Formula, System, Theory, Remark, Stable charge state at the VBM of 4H-SiC [e], Stable charge state at the CBM of 4H-SiC [e]
extra hydrogen atom in an interstitial position near the SiO2/SiC(11-20) boundary (4H polytype), "1.8 Å from interface 1 in a-SiO2, bonded to 1 O for q = +1 and to 1 O for q = -1", r2SCAN, "one site in one model; shallow levels aren't counted; its rebonding leaves an atom further out short of a bond; the defect moves or rebonds away from this site; the H stays a proton, with its electrons on the stack's own atoms; its depth differs with its charge", 1, -1